First-principles data

Within DFT-r2SCAN, V3C2P (P63/mmc) is found to have an unscreened free-electron (Drude) plasma energy of 4.43 eV, a smallest principal value of unscreened ħω_p of 4.33 eV, an energy of the lowest-lying plasmon of 23.69 eV, a negative of the ratio of the real to the imaginary part of the permittivity at 633 nm of 0.26, a solar-weighted absorptance of an optically thick sample of 42 % and a luminous transmittance T_lum for a 10 nm thin film of 27 %. Within DFT-r2SCAN, CoPdAs (P4/nmm) is found to have an unscreened free-electron (Drude) plasma energy of 2.74 eV, a smallest principal value of unscreened ħω_p of 2.33 eV, an energy of the lowest-lying plasmon of 17.75 eV, a solar-weighted absorptance of an optically thick sample of 47 %, a luminous transmittance T_lum for a 10 nm thin film of 27 % and a bandwidth of hyperbolic dispersion of 0.00 eV. Ni12AlB5 (Immm) was studied in DFT-r2SCAN, where its unscreened free-electron (Drude) plasma energy equals 2.56 eV, its smallest principal value of unscreened ħω_p equals 2.34 eV, its energy of the lowest-lying plasmon equals 21.57 eV, its negative of the ratio of the real to the imaginary part of the permittivity at 633 nm equals 0.26, its solar-weighted absorptance of an optically thick sample equals 36 % and its luminous transmittance T_lum for a 10 nm thin film equals 23 %. Within DFT-r2SCAN, Ni2Sc3B2N3 (I4/mmm) is found to have an unscreened free-electron (Drude) plasma energy of 3.95 eV, a smallest principal value of unscreened ħω_p of 2.82 eV, an energy of the lowest-lying plasmon of 11.63 eV, a solar-weighted absorptance of an optically thick sample of 58 %, a luminous transmittance T_lum for a 10 nm thin film of 46 % and a bandwidth of hyperbolic dispersion of 0.00 eV. ScZrC (P21/c) was studied in DFT-r2SCAN, where its unscreened free-electron (Drude) plasma energy equals 2.77 eV, its smallest principal value of unscreened ħω_p equals 1.73 eV, its energy of the lowest-lying plasmon equals 15.40 eV, its solar-weighted absorptance of an optically thick sample equals 53 %, its luminous transmittance T_lum for a 10 nm thin film equals 46 % and its bandwidth of hyperbolic dispersion equals 0.00 eV. Within DFT-r2SCAN, Ti4InSn (C2/m) is found to have an unscreened free-electron (Drude) plasma energy of 3.36 eV, a smallest principal value of unscreened ħω_p of 1.88 eV, an energy of the lowest-lying plasmon of 15.73 eV, a solar-weighted absorptance of an optically thick sample of 45 %, a luminous transmittance T_lum for a 10 nm thin film of 22 % and a bandwidth of hyperbolic dispersion of 0.00 eV. ScMg2Ga (P4/mmm) was studied in DFT-r2SCAN, where its unscreened free-electron (Drude) plasma energy equals 4.99 eV, its smallest principal value of unscreened ħω_p equals 4.33 eV, its energy of the lowest-lying plasmon equals 13.07 eV, its solar-weighted absorptance of an optically thick sample equals 40 %, its luminous transmittance T_lum for a 10 nm thin film equals 25 % and its bandwidth of hyperbolic dispersion equals 0.00 eV. Mg8SnBi2 (C2/m) was studied in DFT-r2SCAN, where its unscreened free-electron (Drude) plasma energy equals 4.73 eV, its smallest principal value of unscreened ħω_p equals 4.16 eV, its energy of the lowest-lying plasmon equals 12.30 eV, its negative of the ratio of the real to the imaginary part of the permittivity at 633 nm equals 0.36, its solar-weighted absorptance of an optically thick sample equals 30 % and its luminous transmittance T_lum for a 10 nm thin film equals 15 %. TiNi3Al2 (P4/mmm) was studied in DFT-r2SCAN, where its unscreened free-electron (Drude) plasma energy equals 5.40 eV, its smallest principal value of unscreened ħω_p equals 4.44 eV, its energy of the lowest-lying plasmon equals 17.42 eV, its solar-weighted absorptance of an optically thick sample equals 41 %, its luminous transmittance T_lum for a 10 nm thin film equals 34 % and its bandwidth of hyperbolic dispersion equals 0.00 eV. MgGa2 (P6/mmm) was studied in DFT-r2SCAN, where its unscreened free-electron (Drude) plasma energy equals 9.83 eV, its smallest principal value of unscreened ħω_p equals 9.63 eV, its energy of the lowest-lying plasmon equals 13.59 eV, its negative of the ratio of the real to the imaginary part of the permittivity at 633 nm equals 1.8, its solar-weighted absorptance of an optically thick sample equals 13 % and its luminous transmittance T_lum for a 10 nm thin film equals 14 %. BiPd2O4 (I41/a) was studied in DFT-r2SCAN, where its unscreened free-electron (Drude) plasma energy equals 1.53 eV, its smallest principal value of unscreened ħω_p equals 0.44 eV, its solar-weighted absorptance of an optically thick sample equals 68 %, its luminous transmittance T_lum for a 10 nm thin film equals 61 %, its bandwidth of hyperbolic dispersion equals 0.31 eV and its mean imaginary part of the interband dielectric function from 800 to 2500 nm equals 6.0. Within DFT-r2SCAN, La4Ga3 (R-3) is found to have an unscreened free-electron (Drude) plasma energy of 1.98 eV, an energy of the lowest-lying plasmon of 12.22 eV, a negative of the ratio of the real to the imaginary part of the permittivity at 633 nm of 0.20, a solar-weighted absorptance of an optically thick sample of 38 %, a luminous transmittance T_lum for a 10 nm thin film of 20 % and a bandwidth of hyperbolic dispersion of 0.00 eV.